Simulation summary

The reaction NH3(g) + CH3* → NH2* + CH4(g) (exchange with a surface group; the molecule's H atom bonds to the surface group's C atom, and the rest of the molecule stays on the surface) at a surface Al atom next to N on otherwise clean GaN(10-10) (a neighbouring N bears H, 1.32 nm² cell) was studied in RPBE//r²SCAN+rVV10 (remark: not checked against measurements), where its pre-reaction adsorption energy, negative when bound equals -1.04 eV, its E(separated products) − E(separated reactants) equals -0.84 eV, its ΔE_rxn from the separated reactants to the adsorbed products, prior to desorption equals -0.72 eV and its ΔE_des of the gaseous product equals -0.13 eV.